[DFT-r2SCAN] tetragonal CuIr4La2P3 (space group P-4m2, No. 115): unscreened free-carrier plasma energy ħω_p = 3.01 eV, minimum Drude plasma frequency over polarization directions = 1.91 eV, energy of the lowest plasmon mode = 16.55 eV, percentage of solar radiation absorbed by an opaque slab = 50 %, luminous transmittance of a 10 nm thick film = 23 %, hyperbolic window width = 0.00 eV
[r2SCAN+U] monoclinic Al2MnCuBa2F14 (space group C2/c, No. 15): b-axis hole mass m_h,b = 26 m_e